Computed values

compound  case  theory  shortest bond of Mg (at its best place at the wall) [Å]  Bader charge of Mg (at its best place at the wall) [e]  shortest bond of Mg (in its preferred domain) [Å]  Bader charge of Mg (in its preferred domain) [e]
Mg dopant on the Hf site at the 180° (100) domain wall in orthorhombic Pca2_1 Hf0.5Zr0.5O2  reversed tetragonal distortion with in-register polar layers, layered cation order alternating along c, q = -2, site (0, 0, 0) of the nonpolar parent cell, 51 Å² of wall per defect  r2SCAN+rVV10  2.03  1.77  2.05  1.78